Relaxed structures from a DFT study of these cases:
- a regular Si-Si bond with added S near the interface of SiO2 on Si(001)
- a regular Si-Si bond near the interface of SiO2 on Si(001)

They can include metastable forms and reference structures, such as a clean host or a free molecule. Learned potentials proposed many of the starting structures, and made any amorphous part.

A periodic cell (H6O86SSi166, charge +2), relaxed in r2SCAN:
259
Lattice="12.1738 0 0 0 12.1738 0 -0.3008 0.1299 29.8115" pbc="T T T"
O 3.777 1.366 0.225
O 5.756 6.021 0.244
Si 9.362 11.246 0.171
Si 2.521 8.97 0.376
O 10.37 10.007 0.432
Si 2.215 0.938 0.507
Si 11.818 7.616 0.548
Si 5.265 1.9 0.665
Si 11.858 3.886 0.708
Si 4.26 5.521 0.714
Si 7.082 10.576 0.689
Si 9.499 3.225 0.83
Si 7.149 6.685 0.843
O 9.92 0.177 1.208
Si 2.284 10.99 1.686
Si 8.358 4.966 1.935
Si 3.436 7.367 1.917
Si 10.855 9.339 1.861
Si 6.071 0.095 1.967
Si 1.051 2.426 1.958
Si 12.064 5.84 1.997
Si 4.733 3.693 2.08
Si 7.03 8.647 2.121
Si 9.616 1.394 2.262
Si 0.446 10.379 3.129
Si 4.116 11.575 3.165
Si 2.852 3.107 3.338
Si 10.167 5.559 3.348
Si 1.681 6.649 3.306
Si 8.993 9.078 3.339
Si 6.582 4.308 3.366
Si 5.186 8.037 3.385
Si 7.749 0.711 3.471
Si 11.527 1.807 3.483
Si 3.486 1.21 4.61
Si 1.051 8.562 4.587
Si 10.814 3.706 4.709
Si 2.304 4.903 4.746
Si 5.925 6.166 4.68
Si 4.643 9.854 4.721
Si 8.4 10.966 4.686
Si 12.066 12.092 4.71
Si 7.145 2.52 4.795
Si 9.589 7.331 4.772
Si 1.706 0.592 6.036
Si 5.281 1.851 6.04
Si 11.449 7.967 6.042
Si 2.837 9.173 6.036
Si 6.544 10.377 6.03
Si 9.006 3.09 6.093
Si 0.458 4.315 6.068
Si 4.14 5.51 6.068
Si 7.744 6.729 6.078
Si 10.211 11.561 6.061
Si 5.943 0.035 7.401
Si 9.617 1.239 7.412
Si 1.076 2.449 7.384
Si 4.716 3.67 7.424
Si 8.374 4.908 7.445
Si 12.045 6.142 7.422
Si 3.509 7.351 7.405
Si 7.148 8.562 7.429
Si 10.818 9.76 7.441
Si 2.283 10.978 7.439
Si 7.776 0.643 8.755
Si 11.434 1.86 8.766
Si 2.894 3.065 8.763
Si 6.551 4.271 8.786
Si 10.22 5.522 8.777
Si 1.702 6.721 8.775
Si 5.336 7.935 8.787
Si 8.984 9.146 8.791
Si 0.457 10.394 8.797
Si 4.122 11.58 8.768
Si 12.04 0.058 10.146
Si 3.513 1.243 10.123
Si 7.189 2.459 10.141
Si 10.847 3.693 10.134
Si 2.317 4.889 10.135
Si 1.075 8.546 10.118
Si 4.738 9.769 10.136
Si 8.386 11 10.121
Si 5.938 6.093 10.155
Si 9.586 7.31 10.155
Si 1.692 0.656 11.505
Si 5.35 1.842 11.468
Si 9.02 3.1 11.493
Si 0.522 4.268 11.501
Si 4.126 5.485 11.539
Si 7.771 6.678 11.533
Si 11.431 7.922 11.484
Si 2.899 9.137 11.468
Si 6.561 10.398 11.486
Si 10.201 11.626 11.481
Si 9.635 1.292 12.846
Si -0.074 6.099 12.828
Si 7.145 8.549 12.807
Si 10.792 9.768 12.786
Si 2.287 10.961 12.793
Si 1.143 2.475 12.92
Si 4.77 3.633 12.87
Si 8.404 4.864 12.939
Si 3.493 7.34 12.866
Si 5.955 12.224 12.855
Si 0.451 10.325 14.128
Si 7.789 0.748 14.188
Si 11.452 1.886 14.235
Si 10.325 5.499 14.216
Si 5.333 7.975 14.198
Si 8.952 9.196 14.15
Si 4.094 11.55 14.155
Si 3.021 2.998 14.303
Si 6.547 4.222 14.304
Si 1.703 6.686 14.278
Si 9.697 7.397 15.449
Si 5.94 6.157 15.51
Si 8.331 11.063 15.459
Si -0.138 12.151 15.465
Si 2.493 4.879 15.611
Si 1.015 8.537 15.574
Si 4.729 9.783 15.57
Si 3.563 1.097 15.654
Si 10.889 3.692 15.655
Si 7.119 2.394 15.776
Si 7.917 6.594 16.684
Si 1.75 0.109 16.848
Si 6.394 10.944 16.8
Si 10.235 11.433 16.768
Si 8.863 3.553 16.927
Si 0.663 4.307 16.925
Si 11.22 8.455 16.941
Si 2.789 9.344 16.869
Si 5.509 1.065 17.028
Si 4.282 5.561 17.055
O 8.265 5.068 17.15
O 10.692 9.947 17.288
O 2.279 10.814 17.354
O 0.349 5.795 17.506
H 4.777 4.324 17.73
H 9.983 0.138 17.94
O 7.817 7.648 17.915
O 1.272 0.798 18.236
O 1.027 3.381 18.217
O 3.033 8.4 18.194
O 6.84 10.176 18.186
O 11.354 7.83 18.436
O 9.21 3.103 18.457
Si 4.12 7.287 18.701
Si 11.734 6.309 18.823
Si 6.996 8.695 18.832
O 10.393 5.442 18.977
O 5.51 8.08 18.969
Si 1.594 2.131 19.081
Si 4.609 1.386 19.24
O 3.208 2.247 19.25
Si 9.681 4.144 19.626
O 4.309 12.062 19.815
O 0.54 6.216 20.082
O 5.653 2.154 20.21
O 3.72 6.697 20.178
O 7.815 8.853 20.202
O 0.817 2.004 20.489
O 10.777 3.406 20.51
O 8.427 4.673 20.46
H 2.163 11.022 20.684
O 6.087 5.73 20.809
O 8.062 1.521 21.073
H 2.405 7.991 21.107
Si 3.51 11.41 21.097
O 10.631 0.872 21.186
Si 11.562 2.206 21.225
O 8.71 11.183 21.151
Si 4.728 6.353 21.431
Si 6.606 2.054 21.52
Si 8.168 9.709 21.533
Si 7.291 4.949 21.552
Si 0.59 6.826 21.581
O 4.311 10.114 21.643
Si 9.135 0.468 21.681
O 1.66 8.025 21.714
O 11.286 7.396 21.892
O 6.759 3.538 22.143
O 5.088 7.709 22.213
O 3.443 0.349 22.272
O 4.058 5.252 22.398
O 9.328 9.019 22.39
O 6.808 9.776 22.395
O 5.956 1.071 22.64
O 0.905 5.588 22.574
Si 5.289 9.265 22.596
O 11.806 2.683 22.748
O 7.79 5.868 22.79
Si 10.497 8.161 23.064
O 4.012 2.692 23.214
O 9.987 4.591 23.2
O 9.029 0.574 23.299
Si 4.448 1.143 23.252
Si 3.941 4.23 23.651
Si 11.023 3.546 23.871
Si 8.99 5.682 23.862
O 11.581 9.036 23.912
Si 1.149 5.292 24.138
O 9.786 7.077 24.061
O 4.97 9.444 24.181
O 2.5 4.448 24.34
O 11.354 0.316 24.383
Si 9.888 0.965 24.606
O 4.399 0.486 24.742
O -0.067 4.387 24.731
O 10.126 2.557 24.783
O 5.08 4.526 24.771
O 1.836 12.17 24.842
O 1.267 6.697 24.913
O 4.955 7.073 25.221
O 8.446 5.132 25.279
Si 5.527 8.569 25.433
O 7.161 8.602 25.414
O 9.766 9.818 25.418
Si 11.368 9.459 25.473
Si 0.344 12.243 25.46
Si 3.175 0.163 25.753
O 9.158 0.453 25.941
Si 5.03 5.638 25.948
O -0.009 10.761 26.044
Si 8.45 9.239 26.166
Si 1.171 7.425 26.349
O -0.245 8.228 26.402
O 0.38 1.347 26.495
O 2.359 8.519 26.478
Si 7.819 4.931 26.746
O 3.292 11.037 26.708
O 2.977 1.427 26.764
O 6.381 5.664 26.837
O 3.745 5.333 26.875
O 9.21 8.029 26.933
O 4.917 9.079 26.853
O 7.824 10.533 26.937
O 7.477 3.392 27.106
Si 3.393 9.509 27.221
Si 8.405 12.023 27.215
Si 1.59 1.969 27.412
O 1.346 6.247 27.477
O 1.754 3.592 27.554
O 7.243 0.869 27.715
Si 2.437 5.064 27.776
O 8.881 5.551 27.839
Si 9.217 7.095 28.232
Si 7.256 2.367 28.333
O 9.403 11.875 28.481
O 3.088 9.391 28.829
O 1.246 1.283 28.855
H -0.168 4.267 29.129
O 10.575 7.247 29.105
S 7.56 8.01 29.09
O 5.864 2.509 29.185
O 8.509 2.649 29.325
O 2.949 5.206 29.322
H 5.965 10.521 29.274
O 0.743 8.449 29.806

A periodic cell (H6O86SSi166, charge +1, net moment 1 μB), relaxed in r2SCAN:
259
Lattice="12.1738 0 0 0 12.1738 0 -0.3008 0.1299 29.8115" pbc="T T T"
O 3.788 1.358 0.208
O 5.768 6.013 0.234
Si 9.364 11.237 0.17
Si 2.53 8.963 0.379
O 10.378 10.004 0.425
Si 2.227 0.925 0.508
Si 11.83 7.611 0.55
Si 5.272 1.891 0.665
Si 11.873 3.877 0.709
Si 4.272 5.514 0.717
Si 7.087 10.565 0.692
Si 9.515 3.219 0.828
Si 7.158 6.676 0.84
O 9.922 0.175 1.197
Si 2.294 10.981 1.673
Si 1.067 2.413 1.95
Si 8.372 4.96 1.928
Si 3.446 7.358 1.907
Si 10.866 9.332 1.855
Si 6.078 0.089 1.96
Si 12.075 5.835 1.985
Si 4.743 3.684 2.072
Si 7.039 8.634 2.118
Si 9.625 1.389 2.258
Si 0.454 10.376 3.124
Si 4.122 11.569 3.162
Si 2.861 3.103 3.335
Si 10.18 5.556 3.342
Si 1.691 6.643 3.301
Si 9.003 9.075 3.334
Si 6.592 4.304 3.359
Si 5.192 8.032 3.382
Si 7.757 0.707 3.465
Si 11.539 1.799 3.476
Si 3.49 1.205 4.599
Si 1.057 8.555 4.575
Si 10.824 3.701 4.697
Si 2.317 4.901 4.737
Si 5.936 6.162 4.671
Si 4.648 9.847 4.712
Si 8.406 10.96 4.676
Si 12.073 12.086 4.704
Si 7.152 2.517 4.787
Si 9.599 7.325 4.763
Si 1.713 0.587 6.03
Si 5.288 1.845 6.03
Si 11.459 7.962 6.036
Si 2.841 9.168 6.029
Si 6.551 10.371 6.024
Si 9.015 3.085 6.084
Si 0.469 4.31 6.059
Si 4.15 5.508 6.061
Si 7.753 6.725 6.071
Si 10.218 11.555 6.054
Si 9.625 1.233 7.401
Si 1.084 2.446 7.374
Si 4.726 3.666 7.412
Si 8.385 4.903 7.435
Si 12.055 6.136 7.412
Si 3.517 7.347 7.396
Si 7.156 8.556 7.42
Si 10.824 9.753 7.434
Si 2.287 10.971 7.43
Si 5.95 12.203 7.391
Si 7.784 0.638 8.745
Si 11.443 1.855 8.757
Si 2.902 3.063 8.754
Si 6.558 4.266 8.777
Si 10.228 5.518 8.769
Si 1.709 6.717 8.768
Si 5.343 7.931 8.78
Si 8.992 9.14 8.785
Si 0.465 10.388 8.79
Si 4.13 11.574 8.759
Si 12.046 0.052 10.138
Si 3.52 1.239 10.111
Si 7.197 2.454 10.13
Si 10.855 3.688 10.124
Si 2.327 4.886 10.128
Si 5.946 6.089 10.147
Si 1.081 8.541 10.113
Si 4.745 9.764 10.128
Si 8.393 10.994 10.113
Si 9.595 7.304 10.15
Si 1.701 0.651 11.496
Si 5.357 1.836 11.458
Si 9.026 3.096 11.484
Si 0.528 4.264 11.492
Si 4.133 5.483 11.532
Si 7.777 6.673 11.525
Si 11.439 7.917 11.479
Si 2.909 9.132 11.459
Si 6.571 10.39 11.477
Si 10.211 11.618 11.474
Si 9.643 1.287 12.837
Si -0.067 6.093 12.825
Si 7.154 8.543 12.804
Si 10.799 9.762 12.785
Si 2.295 10.955 12.785
Si 5.963 12.217 12.845
Si 1.151 2.47 12.91
Si 4.779 3.628 12.86
Si 8.413 4.859 12.933
Si 3.5 7.338 12.863
Si 8.961 9.187 14.143
Si 0.465 10.317 14.118
Si 4.104 11.543 14.146
Si 7.798 0.741 14.179
Si 11.461 1.878 14.227
Si 10.33 5.496 14.207
Si 5.341 7.97 14.187
Si 3.028 2.994 14.292
Si 6.551 4.218 14.295
Si 1.71 6.684 14.268
Si 5.95 6.154 15.507
Si 9.704 7.39 15.452
Si 8.343 11.058 15.453
Si -0.127 12.143 15.455
Si 3.57 1.092 15.643
Si 10.896 3.686 15.646
Si 2.498 4.874 15.602
Si 1.026 8.534 15.574
Si 4.739 9.777 15.566
Si 7.128 2.39 15.765
Si 7.923 6.585 16.673
Si 1.761 0.1 16.837
Si 6.407 10.933 16.788
Si 10.249 11.423 16.757
Si 8.87 3.547 16.915
Si 0.67 4.297 16.91
Si 11.233 8.449 16.926
Si 2.802 9.34 16.856
Si 5.519 1.057 17.014
Si 4.286 5.557 17.041
O 8.273 5.06 17.151
O 10.7 9.939 17.287
O 2.293 10.81 17.351
O 0.358 5.783 17.501
H 4.78 4.325 17.727
H 9.998 0.132 17.926
O 7.826 7.635 17.913
O 1.282 0.788 18.229
O 1.036 3.373 18.209
O 3.043 8.4 18.19
O 6.85 10.167 18.18
O 9.22 3.096 18.449
O 11.367 7.824 18.428
Si 4.128 7.282 18.687
Si 11.744 6.305 18.811
Si 7.004 8.686 18.821
O 10.402 5.438 18.979
O 5.518 8.071 18.968
Si 1.602 2.123 19.068
Si 4.62 1.38 19.223
O 3.216 2.237 19.248
Si 9.687 4.138 19.614
O 4.325 12.057 19.809
O 0.548 6.209 20.075
O 5.662 2.148 20.201
O 3.727 6.693 20.168
O 7.82 8.845 20.196
O 0.822 1.998 20.478
O 10.776 3.397 20.508
O 8.432 4.664 20.453
H 2.179 11.012 20.674
O 6.094 5.726 20.804
O 8.07 1.516 21.072
H 2.411 7.976 21.084
O 8.713 11.177 21.145
Si 3.523 11.406 21.087
O 10.638 0.863 21.183
Si 11.569 2.199 21.215
Si 4.733 6.349 21.42
Si 6.612 2.048 21.511
Si 7.298 4.943 21.543
Si 8.176 9.7 21.523
Si 0.6 6.816 21.572
O 4.327 10.115 21.64
Si 9.142 0.46 21.676
O 1.678 8.008 21.708
O 11.299 7.393 21.887
O 6.765 3.532 22.136
O 5.092 7.703 22.208
O 3.447 0.344 22.262
O 4.064 5.247 22.388
O 9.341 9.016 22.38
O 6.821 9.763 22.395
O 5.961 1.065 22.631
O 0.908 5.579 22.569
Si 5.3 9.257 22.591
O 11.815 2.675 22.739
O 7.798 5.86 22.783
Si 10.508 8.156 23.057
Si 4.453 1.137 23.242
O 4.019 2.686 23.206
O 9.998 4.585 23.193
O 9.037 0.561 23.295
Si 3.949 4.225 23.641
Si 11.032 3.538 23.862
Si 8.999 5.675 23.856
O 11.589 9.031 23.907
Si 1.156 5.284 24.133
O 9.794 7.071 24.051
O 4.98 9.436 24.177
O 2.508 4.442 24.331
O 11.363 0.31 24.378
Si 9.896 0.956 24.601
O 4.404 0.478 24.732
O -0.058 4.377 24.724
O 10.131 2.55 24.771
O 5.089 4.521 24.76
O 1.843 12.16 24.835
O 1.272 6.69 24.907
O 4.962 7.066 25.214
O 8.455 5.124 25.272
Si 5.535 8.562 25.429
O 7.17 8.592 25.41
O 9.774 9.811 25.41
Si 11.375 9.451 25.469
Si 0.352 12.236 25.458
Si 3.182 0.154 25.747
O 9.168 0.446 25.936
Si 5.039 5.631 25.941
O -0.003 10.754 26.039
Si 8.457 9.233 26.163
Si 1.181 7.416 26.346
O -0.235 8.22 26.395
O 0.391 1.34 26.49
O 2.369 8.509 26.469
Si 7.83 4.926 26.742
O 3.3 11.025 26.697
O 2.985 1.418 26.756
O 6.391 5.659 26.826
O 4.925 9.072 26.847
O 3.752 5.323 26.863
O 9.223 8.027 26.929
O 7.828 10.531 26.922
O 7.486 3.389 27.103
Si 3.401 9.5 27.221
Si 8.411 12.019 27.212
Si 1.601 1.958 27.414
O 1.767 3.582 27.548
O 1.357 6.235 27.469
O 7.251 0.869 27.705
Si 2.449 5.054 27.776
O 8.894 5.55 27.828
Si 9.226 7.094 28.232
Si 7.266 2.364 28.334
O 9.406 11.864 28.475
O 1.256 1.267 28.85
O 3.095 9.382 28.823
H -0.162 4.259 29.126
O 10.584 7.246 29.101
S 7.563 8 29.078
O 5.874 2.503 29.181
O 8.523 2.645 29.318
O 2.965 5.199 29.315
H 5.976 10.512 29.272
O 0.752 8.442 29.793

A periodic cell (H6O86SSi166, charge +1, net moment 1 μB), relaxed in r2SCAN:
259
Lattice="12.1738 0 0 0 12.1738 0 -0.3008 0.1299 29.8115" pbc="T T T"
Si 6.47 7.416 0.006
Si 9.379 11.273 0.117
O 3.814 1.413 0.159
Si 2.55 9.01 0.426
O 10.277 9.949 0.356
Si 2.269 0.938 0.508
S 8.457 6.547 0.628
Si 11.882 7.655 0.559
Si 7.072 10.8 0.618
Si 5.268 1.992 0.661
Si 11.964 3.886 0.7
Si 4.129 5.535 0.678
Si 9.659 3.134 0.824
O 10.052 0.133 1.158
Si 2.33 11.023 1.677
Si 10.862 9.366 1.804
Si 1.144 2.43 1.948
Si 3.421 7.38 1.911
Si 6.982 8.856 1.936
Si 6.084 0.229 1.966
Si 4.763 3.778 2.041
Si 8.586 4.79 2.027
Si 12.119 5.854 1.965
Si 9.735 1.328 2.247
Si 0.463 10.411 3.094
Si 8.984 9.077 3.243
Si 4.159 11.613 3.159
Si 2.913 3.149 3.338
Si 6.625 4.384 3.303
Si 1.699 6.666 3.326
Si 5.239 8.049 3.284
Si 7.826 0.732 3.437
Si 10.307 5.531 3.416
Si 11.621 1.806 3.477
Si 3.536 1.244 4.588
Si 6.002 6.228 4.628
Si 1.066 8.591 4.551
Si 8.43 10.959 4.633
Si 7.226 2.57 4.728
Si 10.916 3.678 4.738
Si 2.361 4.931 4.739
Si 9.619 7.355 4.716
Si 4.707 9.859 4.658
Si 12.123 12.094 4.703
Si 1.764 0.611 6.024
Si 5.353 1.886 5.989
Si 4.208 5.553 6.028
Si 11.474 7.996 6.012
Si 2.885 9.186 5.981
Si 6.588 10.388 6
Si 10.246 11.564 6.025
Si 9.062 3.109 6.076
Si 0.539 4.322 6.087
Si 7.8 6.756 6.057
Si 5.993 0.058 7.355
Si 9.652 1.241 7.379
Si 1.137 2.455 7.384
Si 4.78 3.702 7.376
Si 8.425 4.928 7.419
Si 12.084 6.165 7.392
Si 3.557 7.378 7.367
Si 7.194 8.582 7.404
Si 10.851 9.776 7.421
Si 2.339 10.985 7.401
Si 7.817 0.653 8.732
Si 11.474 1.867 8.741
Si 2.959 3.088 8.737
Si 1.744 6.746 8.742
Si 4.176 11.599 8.734
Si 6.596 4.291 8.761
Si 10.263 5.542 8.756
Si 5.378 7.958 8.761
Si 9.025 9.162 8.778
Si 0.508 10.406 8.764
Si -0.094 0.065 10.12
Si 3.562 1.259 10.092
Si 7.226 2.473 10.114
Si 10.884 3.704 10.107
Si 2.362 4.912 10.104
Si 5.976 6.112 10.132
Si 9.625 7.322 10.141
Si 1.115 8.563 10.095
Si 4.782 9.788 10.11
Si 8.421 11.012 10.106
Si 2.944 9.154 11.44
Si 1.738 0.67 11.476
Si 5.388 1.854 11.45
Si 9.053 3.114 11.471
Si 0.559 4.285 11.47
Si 4.159 5.506 11.517
Si 7.803 6.691 11.513
Si 11.472 7.936 11.461
Si 6.6 10.406 11.469
Si 10.245 11.633 11.463
Si 5.986 0.057 12.837
Si 9.668 1.305 12.826
Si 4.801 3.647 12.849
Si -0.041 6.11 12.811
Si 7.178 8.558 12.797
Si 10.823 9.773 12.775
Si 2.323 10.972 12.77
Si 1.181 2.49 12.889
Si 8.434 4.875 12.924
Si 3.525 7.359 12.854
Si 8.983 9.201 14.129
Si 0.494 10.328 14.095
Si 4.129 11.556 14.14
Si 7.821 0.752 14.169
Si 11.492 1.902 14.209
Si 10.349 5.519 14.189
Si 5.364 7.981 14.177
Si 3.046 3.013 14.286
Si 6.569 4.231 14.288
Si 1.731 6.702 14.252
Si 9.712 7.404 15.449
Si 8.363 11.069 15.445
Si -0.106 12.155 15.424
Si 5.966 6.165 15.507
Si 3.584 1.104 15.637
Si 10.922 3.712 15.628
Si 2.504 4.892 15.6
Si 1.045 8.549 15.567
Si 4.76 9.783 15.561
Si 7.145 2.396 15.758
Si 7.937 6.587 16.666
Si 10.274 11.441 16.732
Si 1.768 0.102 16.817
Si 2.821 9.348 16.843
Si 6.431 10.928 16.783
Si 8.897 3.552 16.887
Si 0.682 4.318 16.919
Si 11.246 8.465 16.9
Si 5.534 1.049 17.008
Si 4.294 5.567 17.035
O 8.299 5.061 17.146
O 10.727 9.96 17.269
O 2.316 10.822 17.341
O 0.394 5.787 17.565
H 4.785 4.335 17.724
H 10.031 0.157 17.899
O 7.829 7.618 17.927
O 1.25 0.772 18.207
O 1.043 3.362 18.197
O 3.05 8.412 18.187
O 6.868 10.155 18.177
O 9.274 3.091 18.416
O 11.355 7.844 18.408
Si 4.124 7.287 18.686
Si 11.733 6.34 18.831
Si 7.006 8.674 18.823
Si 1.582 2.1 19.05
O 10.399 5.461 19
O 5.515 8.072 18.983
Si 4.609 1.346 19.214
O 3.194 2.183 19.242
Si 9.688 4.14 19.59
O 4.347 12.02 19.825
O 0.483 6.306 20.138
O 5.616 2.151 20.202
O 3.709 6.705 20.175
O 7.805 8.822 20.215
O 8.389 4.627 20.391
O 0.791 1.987 20.458
O 10.755 3.415 20.528
H 2.173 10.977 20.631
O 6.059 5.712 20.788
O 8.006 1.468 21.046
O 10.598 0.865 21.141
H 2.422 7.985 21.12
O 8.723 11.142 21.144
Si 3.496 11.398 21.084
Si 11.543 2.192 21.195
Si 4.715 6.352 21.422
Si 6.566 2.035 21.505
Si 7.276 4.922 21.494
Si 8.141 9.687 21.536
Si 9.111 0.447 21.641
Si 0.588 6.88 21.64
O 1.724 8.018 21.782
O 4.264 10.135 21.75
O 11.342 7.522 22.048
O 6.753 3.52 22.124
O 3.363 0.388 22.209
O 5.086 7.703 22.217
O 4.068 5.254 22.418
O 6.777 9.797 22.387
O 9.25 8.987 22.457
O 5.888 1.077 22.636
O 0.876 5.594 22.588
Si 5.279 9.252 22.631
O 11.79 2.624 22.738
O 7.81 5.856 22.709
Si 4.368 1.142 23.219
O 3.944 2.695 23.236
O 9.984 4.545 23.189
Si 10.424 8.183 23.181
O 9.009 0.574 23.257
Si 3.924 4.236 23.668
Si 8.967 5.636 23.813
Si 11.02 3.498 23.859
Si 1.118 5.295 24.149
O 9.748 7.019 24.104
O 11.327 9.127 24.148
O 5.03 9.375 24.239
O 11.28 0.207 24.428
O 2.498 4.507 24.374
Si 9.842 0.928 24.584
O 4.281 0.423 24.68
O -0.072 4.343 24.72
O 10.127 2.51 24.783
O 5.061 4.48 24.81
O 1.182 6.708 24.926
O 1.716 11.994 24.905
O 8.345 5.072 25.189
O 4.839 7.007 25.264
Si 5.479 8.472 25.504
Si 0.236 12.138 25.543
O 7.107 8.44 25.671
Si 3.097 12.253 25.729
Si 11.228 9.366 25.75
O 9.042 0.393 25.872
Si 4.986 5.578 25.998
O 9.638 9.418 26.032
O -0.197 10.724 26.24
Si 1.147 7.367 26.398
O 0.305 1.278 26.525
O 2.311 8.483 26.538
O 11.897 8.124 26.555
Si 8.172 9.185 26.637
O 2.907 1.359 26.714
Si 7.814 4.986 26.692
O 3.3 10.98 26.701
O 6.367 5.695 26.848
O 4.871 8.992 26.917
O 3.755 5.221 26.977
O 7.561 10.644 26.973
O 7.528 3.47 27.142
Si 8.304 12.069 27.197
Si 3.361 9.473 27.264
Si 1.541 1.89 27.412
O 1.701 3.51 27.521
O 1.337 6.156 27.466
O 8.946 5.705 27.642
O 7.218 0.969 27.719
Si 2.389 4.96 27.804
O 8.419 8.275 27.978
Si 7.286 2.449 28.364
O 9.369 11.871 28.403
Si 9.204 6.994 28.57
O 1.253 1.21 28.861
O 3.12 9.399 28.869
O 10.704 7.313 29.03
H -0.119 4.27 29.105
O 5.906 2.626 29.209
H 5.985 10.691 29.192
O 8.578 2.666 29.317
O 2.772 5.086 29.38
O 5.199 6.235 29.751
O 0.791 8.486 29.797
